DFT results

Q: What does r2SCAN+rVV10 give for one Mo atom on a free-standing pristine TiS2 monolayer with the octahedral 1T structure (as adsorbed) (remark: this method missed its lab check)?
A: The distance from the sheet's mid-plane is 2.12 Å.

Q: What does r2SCAN+rVV10 give for single Al atom on freestanding 1H-MoS2 monolayer with an S divacancy formed by removing the top and bottom S atoms of one column (as adsorbed) (remark: this method missed its lab check)?
A: The distance from the sheet's mid-plane is 2.08 Å.